compound & case & functional & remark & unpaired electrons (charge +3) & unpaired electrons (charge +2) & local moment on the Nb atom (charge +2, in its PAW sphere) [μB] \\
\hline
rhombohedral BTO & point defect Nb$_{\mathrm{Ba}}$ & DFT (r2SCAN) & the spin is unsure & 0.0 & 1 & 0.70 \\